When the thermal ALD cycle Ni(PF3)4 → purge → Si2H6 → purge for NiSi on the Ni/Si-terminated (111) surface of NiSi (doses: 10 Pa for 2 s then 100 Pa for 10 s, with 5 s purges) is calculated with a mean-field microkinetic model on RPBE//rev-vdW-DF2 (worse than guessing on published processes) (remark: this model missed its lab check; no growth of NiSi; that may be false, as this functional puts deposition too far uphill; not yet steady), the net Ni growth per cycle (200 °C) is 0.00 atoms/nm², the net Si growth per cycle (200 °C) is 0.019 atoms/nm², the net Ni growth per cycle (300 °C) is 0.00 atoms/nm² and the net Si growth per cycle (300 °C) is 0.00 atoms/nm².
We ran a mean-field microkinetic model on r²SCAN+rVV10//rev-vdW-DF2 (worse than guessing on published processes) on thermal ALD of NiSi2 on Si-terminated NiSi2(111) from NiCp(NO), then SiH2I2 (doses: 10 Pa for 2 s then 100 Pa for 10 s, with 5 s purges) (remark: this model missed its lab check; growth from the precursor alone may be false; the model has no sink for the precursor's carbon, so any that stays limits growth; some by-products' volatility is assumed; saturation is unsure, as dense layers rebuild the surface; no growth of NiSi2, with solid Si3N4 favoured; that may be false, as this functional puts deposition too far uphill; not yet steady) and found that its net Ni growth per cycle (200 °C) is 0.00 atoms/nm², its net Si growth per cycle (200 °C) is 0.00 atoms/nm², its net Ni growth per cycle (300 °C) is 0.034 atoms/nm² and its net Si growth per cycle (300 °C) is 0.025 atoms/nm².